Simulation summary

Formula	Case	Theory	Remark	Log10 of the rate of crossing the barrier in s⁻¹ (from the gas at 1 Torr, per free site, 700 °C)	Log10 of the rate of crossing the barrier in s⁻¹ (from the gas at 1 Torr, per free site, 900 °C)	Log10 of the rate of crossing the barrier in s⁻¹ (from the gas at 1 Torr, per free site, 1100 °C)	Log10 of the rate constant of crossing the barrier in s⁻¹ (from the adsorbed state, 700 °C)	Log10 of the rate constant of crossing the barrier in s⁻¹ (from the adsorbed state, 900 °C)	Log10 of the rate constant of crossing the barrier in s⁻¹ (from the adsorbed state, 1100 °C)
otherwise clean GaN(10-10) surface	reaction NH3(g) + CH3* → NH2* + CH4(g) (exchange with a surface group; the molecule's H atom bonds to the surface group's C atom, and the rest of the molecule stays on the surface) at a surface In atom next to N, neighbouring N site occupied by H, cell area 1.32 nm²	transition-state theory on r2SCAN+rVV10	not checked against measurements	1.8	1.8	1.8	5.5	6.8	7.7